Computed values

Crystal, System, Functional, Remark, Result
bixbyite diindium trioxide, "nickel-for-indium substitution (NiIn), charge 0, spin 1/2, on the In site with 6 O at a mean 2.18 Å, about Ci symmetry, nucleus: In with 6 O at 2.12 to 2.24 Å, 3.79 Å from the atom with the most spin, mean of 2 alike", PBEsol on HSE06 geometries, -, quadrupole coupling eQVzz/h of ¹¹⁵In -130 MHz; net spin on the atom (in its Voronoi cell) 0.000 electrons
elementary step cyclo[CCHCH(O)CHCHCH]* + O* -> cyclo[CCCH(O)CHCHCH]* + OH* on the Mo(110) surface, -, RPBE//rev-vdW-DF2, not checked against measurements, reaction energy (each species adsorbed separately) 1.07 eV